Computed values

Q: What does PBEsol on HSE06 geometries give for an In dopant on a Zr site in m-zirconium dioxide (charge +1, spin 1, about C1 symmetry, nucleus: O with 3 Zr at 2.04 to 2.22 Å, 2.84 Å from the atom with the most spin) (remark: a lower, rearranged state exists)?
A: The isotropic hyperfine interaction with the oxygen-17 nucleus is -1.90 MHz, the ¹⁷O dipolar hyperfine coupling T (A∥ = a$_{iso}$ + 2T) is -4.35 MHz, the ¹⁷O C$_Q$ is -1.18 MHz and the Voronoi atomic spin population ρ is 0.057 electrons.

Task: estimate the DD-r²SCAN result for a F interstitial defect complexed with a Fe dopant on a Ga site in alpha-gallium nitride (net spin 4 μB at charge 0 and 5 μB at charge -1) (remark: the same atoms are lower as another defect; from an extrapolated curve; such barriers missed their lab check, and real ones can be far lower).
Answer: classical activation energy for hole capture at charge -1, from the CC diagram 0.14 eV

Task: estimate the RPBE on rescaled r²SCAN geometries result for a F interstitial defect in zirconium carbide (ZrC) in #225 (F takes a site of C and pushes that atom out, under 1 bar each of HF and H2, if no compound forms) (remark: not checked against measurements).
Answer: base-10 logarithm of the solid solubility of fluorine at 100 °C in atoms per matrix atom -34.0, base-10 logarithm of the solid solubility of fluorine at 400 °C in atoms per matrix atom -20.3 and base-10 logarithm of the solid solubility of fluorine at 800 °C in atoms per matrix atom -13.9

Task: estimate the harmonic transition-state theory on RPBE//rev-vdW-DF2 result for NH$_3$* → NH$_2$* + H* on Ru(0001) already carrying 9.8 × 10¹⁴ CO/cm² (1.02 nm² cell) (remark: any barrier to entering the layer is left out).
Answer: log10 of the unblocked reaction probability per gas-surface encounter at 300 °C (no blocking by the layer) -11.4

Q: What does DD-PBE0 on HSE06 geometries give for Sn on Hf's site next to W on Hf's site in monoclinic HfO2 in P21/c (charge -2, spin 1, about C1 symmetry, nucleus: W with 7 O at 1.97 to 2.21 Å, part of the defect and with the most spin)?
A: The Voronoi atomic spin population ρ is 1.479 electrons.

Q: What does HSE06 on r²SCAN geometries give for a Zn atom (bonded to 4 O; 3.18 Å from the defect) at an O vacancy holding one H (charge -1; as H on metal; the missing O was bonded to 1 Ga and 2 Zn; nearest metals Zn at 1.4 Å, Ga at 1.8 Å, Zn at 2.0 Å, Zn at 3.4 Å and In at 3.6 Å) in non-crystalline In–Ga–Zn oxide with [In]:[Ga]:[Zn] = 1:1:4 (remark: such values missed their lab check; a learned potential made the glass; it may ionize in a larger cell; metals trap two of the electrons, and in HSE06 such forms are almost never as stable as charge +1)?
A: The ⁶⁷Zn C_Q is -13.1 MHz.

Q: What does PBEsol on HSE06 geometries give for Li on Mg's site next to N on O's site in MgO in Fm-3m (charge +1, spin 1/2, about C1 symmetry, nucleus: Mg with 5 O at 2.04 to 2.12 Å and 1 N at 2.32 Å, 2.32 Å from the atom with the most spin, mean of 2 alike) (remark: this charge is never the stable one; the isotropic part lacks core polarization)?
A: The isotropic HFCC of magnesium-25 is -2.45 MHz and the anisotropic ²⁵Mg hyperfine coupling constant b (A∥ = a + 2b) is -0.99 MHz.

Q: What does LAK on r²SCAN geometries give for a Zn atom (bonded to 4 O; 3.97 Å from the defect) at an O vacancy holding one H (charge +1; as H on metal; the missing O was bonded to 2 In and 2 Zn; nearest metals Zn at 1.9 Å, Zn at 1.9 Å, In at 2.1 Å, In at 2.5 Å and Zn at 3.7 Å) in amorphous In-Ga-Zn oxide (In:Ga:Zn = 3:1:1) (remark: such values missed their lab check; a learned potential made the glass)?
A: The ⁶⁷Zn C_Q is 19.2 MHz.

Task: estimate the DFT-HSE06 result for a Li dopant on an In site in indium antimonide-I (remark: a further charge may be stable; this method missed its lab check).
Answer: maximum stable charge state 0.00 e and q$_{min}$ (lowest stable charge state) -2 e

Task: estimate the optB88-vdW//rev-vdW-DF2 result for the reaction HfH(cyclo[CCHCHCHCH])CpCl* → HfHCpCl* + cyclo[CCHCHCHCH]* on Hf/N-terminated HfN(100) (remark: this method puts whole depositions too far uphill).
Answer: reaction energy with each species adsorbed separately 0.62 eV

Task: estimate the DFT-HSE06 result for a N-on-B antisite complexed with a Mg dopant on a B site in hexagonal boron nitride (at the measured lattice, charge 0, spin 1/2, about C1 symmetry, nucleus: Mg with 4 N at 1.88 to 2.20 Å, part of the defect, 2.83 Å from the atom with the most spin).
Answer: C$_Q$(²⁵Mg) 8.62 MHz, asymmetry parameter of the electric-field-gradient (EFG) tensor 0.87, Voronoi atomic spin population ρ 0.012 electrons, s contribution to the site's PAW-sphere spin magnetisation 0.001 electrons, net p-electron spin within the atom's projector augmented-wave sphere 0.002 electrons and d-orbital spin population in the atom's PAW sphere 0.001 electrons

Q: What does rev-vdW-DF2 give for Ni(CH$_2$CHCH$_2$)$_2$ adsorbed on the Si-terminated NiSi$_2$(111) surface pre-covered by 7.8 Cl nm⁻² (1.15 nm² cell) (remark: it may split as it lands)?
A: The sum of net atomic Bader charges over the adsorbate is 0.28 e, the ΔΦ$_{ads}$ is -0.87 eV and the harmonic ν$_{max}$ of the adsorbate is 3117 1/cm.